crystal & space group & case & theory & result \\
\hline
orthorhombic Mo$_4$AlGeC$_2$ & Amm2 & - & SOGGA11 & mean density of states in a window of roughly ±0.4 eV centred on E$_F$ 0.604 states/eV per atom \\
tetragonal Pd$_5$Cu$_4$ & I4/mmm & - & PBEsol & E$_{form}$ -0.1 eV per atom \\
ThCr2Si2-type BaRu$_2$As$_2$ & - & (101)-oriented surface, 7.8 Å film & vdW-DF & mean density of states in a window of roughly ±0.2 eV centred on E$_F$ 0.904 states/eV per atom \\
orthorhombic CoPd$_2$ & Immm & - & rMS-RPBEl & calculated bandgap energy 0.0 eV \\
monoclinic Pt$_3$Pd$_7$ & C2/m & - & PBEsol & E$_{form}$ 0.0 eV per atom \\
BaMg2AgGa & I4mm & - & MACE-MPA-0 (machine-learned potential) & E$_{form}$ -0.3 eV per atom \\
Cu2Ge & P4/nmm & (100) surface, 9.2 Å film & HISS & work function Φ 4.7 eV \\
monoclinic Sr$_4$SbAsBr$_2$ & P2$_1$/m & - & HSE06 & calculated bandgap energy 1.6 eV \\